Calculations on WV2C in #63 with PBEsol yield a real part of the complex refractive index at 193 nm of 1.768.
Calculations on V3Nb5 in P4/mmm (on the lattice of V3Mo5) with r²SCAN yield a real part of the complex refractive index at 193 nm of 1.137 and a k (193 nm) of 3.212.
Calculations on Au3Sn in #139 with r²SCAN (remark: doubtful: two programs disagree under PBEsol) yield a real part of the complex refractive index at 193 nm of 1.245.